Compound  Symmetry  Case  Functional  Calculated bandgap [eV]
monoclinic MoWCoAl6  No. 3  -  r2SCAN  0.00
monoclinic ordered SrNiSn0.5Si1.5  No. 8  -  r²SCAN+SOC  0.00
hexagonal Zr5CdPb3  No. 193  +1% biaxial strain parallel to (0001), zero out-of-plane strain  PBEsol  0.00
Ag3AuO6  P1  -  B3LYP  2.03
tetragonal V8Cr  No. 139  -  LDA (VWN)  0.00
monoclinic C8H10P2  No. 14  under 2 GPa  M06-SX  4.51
2H-CuAlO2  -  under +6.75% shear between [1-100] and [0001]  r2SCAN  2.24
MnGa2Al6  P-62m  +1% uniaxial strain along [0001]  HSE06  0.00